Simulation summary

Compound  Space group  System  Functional  Computed E_g^dir [eV]
Sn3GeO8  P-4m2  at 2.5 GPa  DFT-PBEsol  1.724